According to HSE06, a hydrogen interstitial in zinc-blende AlAs has a transition level above valence band (+1/-1) of 1.04 eV and a transition level below conduction band (+1/-1) of 1.05 eV.